First-principles data

An O atom (bonded to 2 In and 1 Zn; 3.07 Å from the defect) at an O vacancy with one H 3.7 Å away (charge -1; as H on metal; the missing O was bonded to 4 In; the metals nearest to the vacant site are Ga at 1.7 Å, In at 1.7 Å, In at 1.8 Å, In at 3.2 Å and Zn at 3.6 Å) in amorphous In-Ga-Zn oxide (In:Ga:Zn = 4:1:1) was studied in HSE06 on r2SCAN geometries (remark: such values missed their lab check; a learned potential made the glass; it may ionize in a larger cell; metals trap two of the electrons, and in HSE06 such forms are almost never as stable as charge +1), where its ¹⁷O quadrupolar coupling constant C_Q equals 5.03 MHz.
Within r2SCAN+rVV10 on rev-vdW-DF2 geometries, an ordered monolayer of the phosphonic acid C18H39O3P (R-PO(OH)2 → RPO3* + H2, R = octadecyl) on unmodified platinum (111) (5 molecules per square nanometre, with 1 in the computational cell) (remark: not checked against measurements) is found to have an energy change per molecule on reaction of the gas with the uncoated surface (negative if energy is released) of -1.44 eV and a substrate work function before coating of 5.84 eV.